Computed values

Calculations on GeSi3O8 in C2/m (+1.5% biaxial strain in the (010) plane) with PBE yield a maximum distance from Ge to its first-shell neighbors of 1.964 Å.